First-principles data

PBEsol run on α-cristobalite SiO2(101) surface with 4.9 NH2/nm², band of the Si-N stretch of NH2 bonded to Si (one mode per cell) at the reacting site after the step N-H* + Hf(NEtMe)4 → N-Hf(NEtMe)3* + HNEtMe, 1.6 nm² supercell (remark: not checked against measurements; one of several forms of this termination; the product may have lower forms) finished: IIR per cell (E ⊥ surface) = 3.5 km/mol